Simulation summary

DFT-HSE06 gives one N atom replacing one O atom in a-InGaZnO4 (mean over 6 sites with 1 In + 2 Ga + 1 Zn around the defect's anion, Fermi level at the conduction band minimum, against ½N2 and ½O2) (remark: a learned potential made the glass; not checked against measurements, and a related check on crystals missed) an energy of formation for charge state -1 of 3.73 eV.